DFT results

clean Ru(0001), reaction [C6H13S]* + HfCl4 → Cl* + [C6H13S]HfCl3 at a full inhibitor layer of hexanethiol (bound by HexSH → C6H13S* + ½ H2; 5.7 per nm²), 1.57 nm² cell, gas at 10 Pa
functional: transition-state theory on r²SCAN+rVV10
remark: not checked against measurements; from a constrained structure, not a true saddle; the separated products may be too high; the top may be a constrained point on the way into the layer; with estimated vibrations
log10 of the site-normalised net rate (s⁻¹) at 150 °C, parallel reactions not considered: -28.3
log10 of the site-normalised net rate (s⁻¹) at 250 °C, parallel reactions not considered: -23.0
log10 of the site-normalised net rate (s⁻¹) at 350 °C, parallel reactions not considered: -19.4

bare TiN(100), reaction [C2H5O]* + Hf(NMe2)4 → NMe2* + [C2H5O]Hf(NMe2)3 (Hf(NMe2)4 = tetrakis(dimethylamido)hafnium) at a full inhibitor layer of ethanol (bound by EtOH → C2H5O* + ½ H2; 6.7 per nm²), less one molecule per cell,, 1.78 nm² cell, gas at 10 Pa
functional: transition-state theory on rev-vdW-DF2//r²SCAN+rVV10
remark: not checked against measurements; other bonds change too; with estimated vibrations
log10 of the site-normalised net rate (s⁻¹) at 150 °C, parallel reactions not considered: -33.5
log10 of the site-normalised net rate (s⁻¹) at 250 °C, parallel reactions not considered: -28.5
log10 of the site-normalised net rate (s⁻¹) at 350 °C, parallel reactions not considered: -25.1

clean W(110), reaction HfCpCl3 → Hf(C5H5)Cl2* + Cl* (HfCpCl3 = trichloro(cyclopentadienyl)hafnium) at a full inhibitor layer of (dimethylamino)trimethylsilane (bound by SiMe3(NMe2) → SiC5H14N* + ½ H2; 2.0 per nm²), less one molecule per cell,, 1.48 nm² cell, gas at 10 Pa
functional: transition-state theory on rev-vdW-DF2//r²SCAN+rVV10
remark: not checked against measurements; an upper limit; with estimated vibrations
log10 of the site-normalised net rate (s⁻¹) at 150 °C, parallel reactions not considered: 4.1
log10 of the site-normalised net rate (s⁻¹) at 250 °C, parallel reactions not considered: 4.1
log10 of the site-normalised net rate (s⁻¹) at 350 °C, parallel reactions not considered: 4.1

amorphous HfO2 with 6.7 OH per nm², reaction [CH3O3S]* + HfCp(NMe2)3 → NMe2* + [CH3O3S]Hf(C5H5)(NMe2)2* (HfCp(NMe2)3 = (cyclopentadienyl)tris(dimethylamido)hafnium) at a full inhibitor layer of methanesulfonic acid (bound by MeSO3H + OH* → CH3SO3* + H2O; 4.2 per nm²), less one molecule per cell,, 1.19 nm² cell, gas at 10 Pa
functional: transition-state theory on rev-vdW-DF2//r²SCAN+rVV10
remark: not checked against measurements; from a constrained structure, not a true saddle; one patch of a glass that a learned potential made; the product can fall back, so it assumes a further step that takes 1 s; the reference layer relaxed to a lower form; with estimated vibrations
log10 of the site-normalised net rate (s⁻¹) at 150 °C, parallel reactions not considered: -20.9
log10 of the site-normalised net rate (s⁻¹) at 250 °C, parallel reactions not considered: -18.6
log10 of the site-normalised net rate (s⁻¹) at 350 °C, parallel reactions not considered: -18.6

amorphous SiO2 with 4.1 OH per nm², reaction O-H* + Si2H6 → O-SiH3* + SiH4, 1.45 nm² cell, gas at 10 Pa
functional: transition-state theory on rev-vdW-DF2//r²SCAN+rVV10
remark: this method missed its lab check on sticking probabilities; a higher saddle may lie on the way; an unconfirmed saddle; one patch of a glass that a learned potential made; the slab has a lower form; with estimated vibrations
log10 of the site-normalised net rate (s⁻¹) at 150 °C, parallel reactions not considered: -15.4
log10 of the site-normalised net rate (s⁻¹) at 250 °C, parallel reactions not considered: -12.4
log10 of the site-normalised net rate (s⁻¹) at 350 °C, parallel reactions not considered: -10.3
log10 of the site-normalised net rate (s⁻¹) at 450 °C, parallel reactions not considered: -8.8

clean Cu(111), reaction CoCp2 → C10H9Co* + H* (by C-H scission; CoCp2 = bis(cyclopentadienyl)cobalt) at a full inhibitor layer of aniline (bound by aniline → C6H6N* + ½ H2; 5.4 per nm²), less one molecule per cell,, 1.48 nm² cell, gas at 10 Pa
functional: transition-state theory on optB88-vdW//r²SCAN+rVV10
remark: not checked against measurements; a higher saddle may lie on the way; an unconfirmed saddle; assumes that the H is carried off; with estimated vibrations
log10 of the site-normalised net rate (s⁻¹) at 150 °C, parallel reactions not considered: -33.0
log10 of the site-normalised net rate (s⁻¹) at 250 °C, parallel reactions not considered: -26.9
log10 of the site-normalised net rate (s⁻¹) at 350 °C, parallel reactions not considered: -22.8

a-Al$_2$O$_3$ with an OH site density of 7.2 sites/nm², reaction [C6H6N]* + WCl5 → Cl* + [C6H6N]WCl4 at a full inhibitor layer of aniline (bound by aniline + OH* → C6H6N* + H2O; 4.5 per nm²), 1.11 nm² cell, gas at 10 Pa
functional: transition-state theory on HSE06-D3(BJ)//r²SCAN+rVV10
remark: not checked against measurements; its electronic state is in doubt; one patch of a glass that a learned potential made; the slab has a lower form; the top may be a constrained point on the way into the layer; with estimated vibrations
log10 of the site-normalised net rate (s⁻¹) at 250 °C, parallel reactions not considered: -21.0
log10 of the site-normalised net rate (s⁻¹) at 400 °C, parallel reactions not considered: -16.6
log10 of the site-normalised net rate (s⁻¹) at 550 °C, parallel reactions not considered: -13.7

β-Si$_3$N$_4$(0001) surface with OH and NH densities of 6.0 and 6.0 nm⁻², respectively, reaction O-H* + HfI4 → O-HfI3* + HI, 1.50 nm² cell, gas at 10 Pa
functional: transition-state theory on optB88-vdW//r²SCAN+rVV10
remark: r2SCAN+rVV10 missed its lab check on sticking probabilities; a lower path may exist; includes a surface proton's move; the slab has a lower form
log10 of the site-normalised net rate (s⁻¹) at 150 °C, parallel reactions not considered: -3.3
log10 of the site-normalised net rate (s⁻¹) at 250 °C, parallel reactions not considered: -0.6
log10 of the site-normalised net rate (s⁻¹) at 350 °C, parallel reactions not considered: -0.6
log10 of the site-normalised net rate (s⁻¹) at 450 °C, parallel reactions not considered: -0.6

bare Mo(110), reaction [C6H5N]H* + SiH2(NEt2)2 → [C6H5N]SiH2(NEt2)* + HNEt2 (SiH2(NEt2)2 = bis(diethylamino)silane) at a full inhibitor layer of aniline (bound by aniline → C6H6N* + ½ H2; 2.6 per nm²), 1.54 nm² cell, gas at 10 Pa
functional: transition-state theory on rev-vdW-DF2//r²SCAN+rVV10
remark: not checked against measurements; an unconfirmed saddle; with estimated vibrations
log10 of the site-normalised net rate (s⁻¹) at 150 °C, parallel reactions not considered: -14.9
log10 of the site-normalised net rate (s⁻¹) at 250 °C, parallel reactions not considered: -12.7
log10 of the site-normalised net rate (s⁻¹) at 350 °C, parallel reactions not considered: -11.2

a-InGaZnO$_4$ with an OH site density of 6.9 sites/nm², reaction OH* + aniline → NHPh* + H2O, 1.16 nm² cell, gas at 10 Pa
functional: transition-state theory on rev-vdW-DF2//r²SCAN+rVV10
remark: this method missed its lab check on sticking probabilities; one patch of a glass that a learned potential made; other bonds change too; the slab has a lower form
log10 of the site-normalised net rate (s⁻¹) at 150 °C, parallel reactions not considered: -1.3
log10 of the site-normalised net rate (s⁻¹) at 250 °C, parallel reactions not considered: -0.5
log10 of the site-normalised net rate (s⁻¹) at 350 °C, parallel reactions not considered: 0.0
log10 of the site-normalised net rate (s⁻¹) at 450 °C, parallel reactions not considered: 0.3

amorphous MoO$_3$ surface bearing 4.1 OH groups per square nanometer, a model of the native oxide on Mo metal, reaction Hf(NMe2)4 → Hf(NMe2)3* + NMe2* (Hf(NMe2)4 = tetrakis(dimethylamido)hafnium) at a full inhibitor layer of (dimethylamino)trimethylsilane (bound by SiMe3(NMe2) + H* → SiC3H9* + C2H7N; 2.7 per nm²), 1.46 nm² cell, gas at 10 Pa
functional: transition-state theory on optB88-vdW//r²SCAN+rVV10
remark: not checked against measurements; a surface atom is drawn up, over an unknown barrier; from a constrained structure, not a true saddle; one patch of a glass that a learned potential made; the product can fall back, so it assumes a further step that takes 1 s; with estimated vibrations
log10 of the site-normalised net rate (s⁻¹) at 150 °C, parallel reactions not considered: -8.0
log10 of the site-normalised net rate (s⁻¹) at 250 °C, parallel reactions not considered: -9.5
log10 of the site-normalised net rate (s⁻¹) at 350 °C, parallel reactions not considered: -10.6

clean Pt(111), reaction Ru(tmm)(CO)3 → Ru(tmm)(CO)2* + CO* (Ru(tmm)(CO)3 = tricarbonyl(trimethylenemethane)ruthenium) at a full inhibitor layer of butanethiol (bound by BuSH → C4H9S* + ½ H2; 5.4 per nm²), 1.67 nm² cell, gas at 10 Pa
functional: transition-state theory on rev-vdW-DF2//r²SCAN+rVV10
remark: not checked against measurements; from a constrained structure, not a true saddle; the final products' energy is unknown; with estimated vibrations
log10 of the site-normalised net rate (s⁻¹) at 150 °C, parallel reactions not considered: -44.9
log10 of the site-normalised net rate (s⁻¹) at 250 °C, parallel reactions not considered: -36.7
log10 of the site-normalised net rate (s⁻¹) at 350 °C, parallel reactions not considered: -31.1

H-capped germanium (100)-(2×1) surface, one H on each atom of the dimers, reaction GeCl4 → GeCl3* + Cl*, 1.28 nm² cell, gas at 10 Pa
functional: transition-state theory on optB88-vdW//r²SCAN+rVV10
remark: r2SCAN+rVV10 missed its lab check on sticking probabilities; from a constrained structure, not a true saddle; the product can fall back, so it assumes a further step that takes 1 s; with estimated vibrations
log10 of the site-normalised net rate (s⁻¹) at 150 °C, parallel reactions not considered: -3.8
log10 of the site-normalised net rate (s⁻¹) at 250 °C, parallel reactions not considered: -3.7
log10 of the site-normalised net rate (s⁻¹) at 350 °C, parallel reactions not considered: -5.0
log10 of the site-normalised net rate (s⁻¹) at 450 °C, parallel reactions not considered: -5.9